First-principles data

compound; symmetry; case; theory; remark; calculated electronic band gap [eV]; measured
CdHg₃S₄; No. 42; -; revPBE0; -; 1.56; -
Pt2TeSe6; P-31m; -; TM; doubtful: it relaxed to a cell whose proportions differ from the given one's by over 8%; 0.00; -
BiSbOSe₂; No. 36; -; DFT-r2SCAN; -; 0.67; -
HfTi₇O₁₆; No. 1; -; DFT-PBEsol; -; 2.41; -
PbSnZnSe₃; No. 156; -; DFT-HSE06; -; 0.00; -
CoGaAl₂; No. 63; biaxially strained by -3% in the (010) plane; optB88-vdW; -; 0.00; -
RbAlP; No. 12; -; DFT-HSE06; -; 1.21; -
NbIrGa₅; No. 123; -; DFT-HSE06; -; 0.00; -
Sr₃Tl; No. 123; -; HSE12s; -; 0.00; -
RuNi₃Cu₄; No. 35; +1.12% shear deformation between [010] and [100]; DFT-HSE06; -; 0.00; -
Ir₅Cu; No. 123; -; DFT-HSE06; -; 0.00; -
CuInSe₂; No. 166; biaxially strained by +3% in the (0001) plane, cell otherwise fixed; DFT-HSE06; -; 0.00; unstrained CuInSe2 (chalcopyrite, I-42d): band gap 1.02 eV
InAl₃P₃Sb; No. 25; under uniaxial strain of +1% in the [001] direction; rSCAN; -; 1.13; -
CaAgAs; P63mc; -; r2SCAN0; -; 1.58; -
Zn₃SSe₂; No. 156; -; HSE12; -; 2.85; -
Pt₅NiSnSi₂; No. 119; in the unit cell of Pt₅NiGeSi₂; AM05; -; 0.00; -